We ran DFT-PBEsol on the (001) surface plane of Ru-Rh compound Ru2Rh (C2/c, monoclinic) (thickness t = 4.2 Å) and found that its work function is 5.20 eV.

We ran DFT-PBE on the (11-20) surface plane of lanthanum yttrium antimonide LaYSb2 (R-3m, rhombohedral) (thickness t = 9.0 Å) and found that its work function is 3.75 eV.

We ran r²SCAN+rVV10 on the (100) surface plane of ordered NiGe0.5Si0.5 (P2_1, monoclinic) (thickness t = 4.7 Å) and found that its work function is 4.71 eV.

When the (010) surface plane of titanium molybdenum nitride Ti3MoN2 (Imm2, orthorhombic) (thickness t = 8.3 Å) is calculated with DFT-PBEsol, the work function is 3.65 eV.

When a two-dimensional structure of GeTe3S (Cm, monoclinic) (number of layers: 2) is calculated with rev-vdW-DF2 (remark: doubtful), the work function is 5.16 eV.

When the (100) surface plane of D022 titanium trialuminide (thickness t = 7.6 Å) is calculated with DFT-PBE, the work function is 4.35 eV.

When the (100) surface plane of Pt-Ni-Al compound PtNiAl2 (P2_1, monoclinic) (thickness t = 4.7 Å) is calculated with DFT (r2SCAN), the work function is 4.68 eV.

We ran PBE+D3(BJ) on a two-dimensional structure of Bi2Te3-type indium(III) telluride (thickness 1 layer) and found that its work function is 5.33 eV.

When the (100) surface plane of PdNiGeSi (Pmn2_1, orthorhombic) (thickness t = 6.8 Å) is calculated with DFT-PBEsol, the work function is 4.63 eV.

When the (010) surface plane of yttrium aluminum germanide YAlGe (Cmcm, orthorhombic) (thickness t = 5.2 Å) is calculated with DFT-PBEsol, the work function is 3.04 eV.

When the (110) surface of TaVC2 (P4/mmm) (8.7 Å film) is calculated with DFT-PBEsol, the work function is 3.81 eV.

We ran DFT-PBEsol on the (10-10) surface plane of chromium iron antimonide CrFeSb2 (P-3m1, trigonal) (thickness t = 6.8 Å) and found that its work function is 4.62 eV.

We ran DFT-PBE on a (001) slab of Na-Hg compound NaHg (roughly 8 Å in thickness, outermost Hg sites occupied by Pb) and found that its work function is 3.36 eV.

When the (0001) surface of W3Re (R-3m) (5.4 Å film) is calculated with DFT-PBEsol, the work function is 4.40 eV.

When the (0001) surface plane of Mn-Sn compound Mn3Sn (P6_3/mmc, hexagonal) (thickness t = 4.2 Å) is calculated with DFT (r2SCAN) (remark: doubtful), the work function is 4.26 eV.

When a two-dimensional structure of Bi3SbTa4Se16 is calculated with DFT-PBEsol, the work function is 5.44 eV.